{"compound": "W6Ge2P", "space_group": "P-62m", "method": "r2SCAN-L", "DOS within ~0.2 eV of EF [states/eV per atom]": 0.765}
{"compound": "CaF6NaRb2", "space_group": "No. 225", "system": "at 6 GPa", "method": "vdW-DF2", "DOS within ~0.2 eV of EF [states/eV per atom]": 1.928}
{"compound": "VPtGe", "space_group": "P21/m", "system": "+4.5% biaxial strain in the (100) plane", "method": "r2SCAN", "DOS within ~0.2 eV of EF [states/eV per atom]": 0.592, "strain energy per atom [meV/atom]": 40.82, "average in-plane stress (tensile positive) [GPa]": 8.787}
{"compound": "HfPt2B2", "space_group": "I4/mmm", "method": "HSE06", "DOS within ~0.2 eV of EF [states/eV per atom]": 0.243}
{"compound": "ScHfZnGa", "space_group": "P4mm", "method": "rev-vdW-DF2", "DOS within ~0.2 eV of EF [states/eV per atom]": 0.371, "average electron speed at the Fermi level [10⁵ m/s]": 2.766}
{"compound": "LaN2Zr", "space_group": "No. 166", "system": "on the lattice of YZrN2", "method": "rev-vdW-DF2", "DOS within ~0.2 eV of EF [states/eV per atom]": 0.227, "average electron speed at the Fermi level [10⁵ m/s]": 8.321}
{"compound": "CoCuSn2", "space_group": "No. 164", "method": "r2SCAN", "DOS within ~0.2 eV of EF [states/eV per atom]": 0.593, "average electron speed at the Fermi level [10⁵ m/s]": 5.827, "direction-averaged Drude plasma frequency [eV]": 5.976, "ωp (basal plane) [eV]": 6.702, "bare c-axis plasma frequency ωp,c [eV]": 4.158, "direction-averaged resistivity scaling figure of merit (ρ0λ) [10⁻¹⁶ Ω m²]": 9.312}
{"compound": "AlOV2", "space_group": "No. 194", "method": "HSE12", "DOS within ~0.2 eV of EF [states/eV per atom]": 0.380}
{"compound": "Hg3S4Sb", "space_group": "No. 215", "method": "LAK", "DOS within ~0.2 eV of EF [states/eV per atom]": 0.629}
{"compound": "AgGa2Zr", "space_group": "No. 123", "system": "+3% biaxial strain in the (001) plane, other dimensions held", "method": "HSE06", "DOS within ~0.2 eV of EF [states/eV per atom]": 0.299, "average electron speed at the Fermi level [10⁵ m/s]": 7.650, "strain energy per atom [meV/atom]": 22.10, "average in-plane stress (tensile positive) [GPa]": 6.333}
{"compound": "MoScV4", "space_group": "No. 216", "method": "AM05+SOC", "DOS within ~0.2 eV of EF [states/eV per atom]": 1.918}
{"compound": "Ba2O6SnTa", "space_group": "No. 123", "system": "at 16 GPa", "method": "HSE06", "DOS within ~0.2 eV of EF [states/eV per atom]": 0.242}
{"compound": "Al2CuIr2Pt", "space_group": "No. 5", "method": "AM05", "DOS within ~0.2 eV of EF [states/eV per atom]": 0.466}
{"compound": "GaSiTi", "space_group": "No. 63", "system": "-0.8% uniaxial strain along [010]", "method": "HSE06", "DOS within ~0.2 eV of EF [states/eV per atom]": 0.330, "strain energy per atom [meV/atom]": 0.458, "uniaxial stress σ (positive in tension) [GPa]": -1.529}
{"compound": "TiW2RuN2", "space_group": "Imm2", "method": "r2SCAN", "DOS within ~0.2 eV of EF [states/eV per atom]": 0.380, "direction-averaged Drude plasma frequency [eV]": 2.558, "direction-averaged resistivity scaling figure of merit (ρ0λ) [10⁻¹⁶ Ω m²]": 25.64}
{"compound": "AsGa", "space_group": "No. 194", "method": "MS1", "DOS within ~0.2 eV of EF [states/eV per atom]": 0.411}